| Formula | Space group | Case | Theory | Remark | Result |
|---|---|---|---|---|---|
| Cr1 Cu3 Pd3 | - | (0001) film, about 11 Å thick (on the ordered crystal's own axes) | HSE06 hybrid DFT | not the ground state; doubtful: the cells may be in different spin or electronic states, so their differences needn't come from the stated change | magnetic moment per atom 0.60 μB/atom |
| Nb5 V1 W4 | P4/mmm, No. 123 | - | r²SCAN+rVV10 | - | volume 16.5 Å3/atom |
| InAlB4N6 | P3m1 | - | AM05 | - | theoretical gap between the highest occupied and lowest unoccupied levels 0.168 eV |
| Zr3S5Te | P31m | sheet, 3 layers | HSE06+D3 | - | theoretical band gap 1.43 eV |
| Cd6 S1 Te5 | P3m1, No. 156 | V_Cd (q = 0) center (site 4 of 6), 36-atom cell | HISS | doubtful | net magnetic moment of the simulation cell (spin only) 0.065 Bohr magnetons |
| La2 Mg3 Zn3 | R3m, No. 160 | - | r2SCAN meta-GGA | - | density of states within about 0.4 eV of the Fermi energy 0.408 states/eV per atom |
| Mo1 N1 Ta1 (110) surface | P4/nmm, No. 129 | 8.7 Å film | HSE06 hybrid DFT | doubtful: it includes the strain energy of another functional's geometry | γ_surf 2.64 J/m^2 |
| C2 Si1 W1 (11-20) surface | R3m, No. 160 | 9.3 Å film | DFT-LDA | doubtful: it includes the strain energy of another functional's geometry | γ_surf 2.31 J/m^2 |